DFT results

Formula & System & Method & Remark & Result \\
\hline
oxidative addition reaction Ru(C$_6$H$_6$) + CH$_3$CH$_2$I → Ru(C$_2$H$_5$)(C$_6$H$_6$)I in the gas phase & - & PBE0-D3(BJ) on a saddle from the learned potential OrbMol-v2 & not checked against measurements; DFT didn't confirm this saddle; backside and radical paths weren't searched & singlet TS electronic energy with respect to the isolated reactants -36.6 kJ mol⁻¹; transition-state electronic energy relative to the separated reactants (triplet path) -48.2 kJ/mol \\
the gas-phase ligand exchange IrCp(CO)2 + Al(CH3)3 → Ir(CH3)(CO)2 + Al(CH3)2Cp & - & r2SCAN-D4 on a saddle from the learned potential OrbMol-v2 & not checked against measurements; DFT didn't confirm this saddle & E$_{el}$(TS) − E$_{el}$(separated reactants) for singlet step 2 of 2 -10.4 kJ mol⁻¹ \\
gas-phase reaction Hf(CH$_3$O)$_4$ + HCl → Hf(CH$_3$O)$_3$Cl + CH$_3$OH & - & r2SCAN-D4 on a saddle from the learned potential OrbMol-v2 & not checked against measurements; DFT didn't confirm this saddle & singlet TS electronic energy with respect to the isolated reactants -36.8 kJ mol⁻¹ \\
gas-phase reaction TaI$_5$ + HCOOH → Ta(HCOO)I$_4$ + HI & - & PBE0-D3(BJ) on a saddle from the learned potential OrbMol-v2 & not checked against measurements; DFT didn't confirm this saddle & singlet TS electronic energy with respect to the isolated reactants -5.8 kJ mol⁻¹ \\
addition reaction VOCl$_3$ + BH$_3$ → VH(BH$_2$O)Cl$_3$ in the gas phase & - & PBE0-D3(BJ) on a saddle from the learned potential OrbMol-v2 & not checked against measurements; DFT didn't confirm this saddle & E$_{el}$(TS) − E$_{el}$(separated reactants) for singlet step 1 of 2 -28.8 kJ mol⁻¹ \\
addition reaction MoO$_2$Cl$_2$ + CH$_4$ → Mo(CH$_3$O)(OH)Cl$_2$ in the gas phase & - & PBE0-D3(BJ) on a saddle from the learned potential OrbMol-v2 & not checked against measurements; DFT didn't confirm this saddle & singlet TS electronic energy with respect to the isolated reactants 308.7 kJ mol⁻¹ \\
the gas-phase oxidative addition Ru(cymene) + SiH4 → RuH(cymene)(SiH3) & cymene: p-cymene & ωB97M-V on a saddle from the learned potential OrbMol-v2 & not checked against measurements; DFT didn't confirm this saddle & singlet TS electronic energy with respect to the isolated reactants 41.6 kJ mol⁻¹ \\
oxidative addition reaction Ru(CO)$_4$ + H$_2$ → RuH$_2$(CO)$_4$ in the gas phase & - & PBE0-D3(BJ) on a saddle from the learned potential OrbMol-v2 & not checked against measurements; DFT didn't confirm this saddle & E$_{el}$(TS) − E$_{el}$(separated reactants) for singlet step 1 of 2 -9.4 kJ mol⁻¹; E$_{el}$(TS) − E$_{el}$(separated reactants) for singlet step 2 of 2 -56.6 kJ mol⁻¹ \\
oxidative addition reaction IrCl(CO)$_2$ + Si$_2$H$_6$ → Ir(SiH$_3$)$_2$Cl(CO)$_2$ in the gas phase & - & PBE0-D3(BJ) on a saddle from the learned potential OrbMol-v2 & not checked against measurements; DFT didn't confirm this saddle & singlet TS electronic energy with respect to the isolated reactants -82.7 kJ mol⁻¹ \\
ligand-exchange pathway from NbI$_5$ + Al(CH$_3$)$_3$ to Nb(CH$_3$)I$_4$ + Al(CH$_3$)$_2$I in the gas phase & - & ωB97M-V on a saddle from the learned potential OrbMol-v2 & not checked against measurements; DFT didn't confirm this saddle & E$_{el}$(TS) − E$_{el}$(separated reactants) for singlet step 1 of 2 -41.4 kJ mol⁻¹ \\
oxidative addition reaction MoBr$_4$ + Si$_2$H$_6$ → Mo(SiH$_3$)$_2$Br$_4$ in the gas phase & - & ωB97M-V on a saddle from the learned potential OrbMol-v2 & not checked against measurements; DFT didn't confirm this saddle & E$_{el}$(TS) − E$_{el}$(separated reactants) for singlet step 2 of 2 100.6 kJ mol⁻¹ \\
the gas-phase abstraction IrF6 + CH3 → IrF5 + CH3F & - & PBE0-D3(BJ) on a saddle from the learned potential OrbMol-v2 & not checked against measurements; DFT didn't confirm this saddle; strong spin-orbit coupling is left out & transition-state electronic energy relative to the separated reactants (triplet path) -36.0 kJ/mol \\